Simulation summary

When the Y_{C} defect in diamond (C) (charge state -1) is calculated with DFT-PBEsol (remark: from a small supercell, whose images affect the defect strongly), the separation between the yttrium atom and each of its 4 nearest carbon atoms is 1.97 Å and the Y–C bond-stretching stiffness for each of the 4 C atoms closest to Y is 28.2 eV/Å².